| Crystal | Space group | Case | Theory | Remark | Result | lab value |
|---|---|---|---|---|---|---|
| TaMo2CrN4 | P3m1, No. 156 | - | DFT-PBEsol | doubtful | a-axis length 2.836 angstrom; cell parameter along the c axis 11.00 angstrom | - |
| chalcopyrite CuGaSe2 | I-42d | (110) surface, 7.9 Å film | DFT-HSE06 | - | calculated VBM–CBM gap 2.1 eV | bulk CuGaSe2 (chalcopyrite, I-42d): band gap = 1.68 eV |